Computed values

crystal  space group  functional  bulk modulus [GPa]
Sc3AsS2  C2/m  DFT (PBEsol)  102
cubic FeNiRh4S8  No. 216  MACE-MPA-0 (machine-learned potential)  96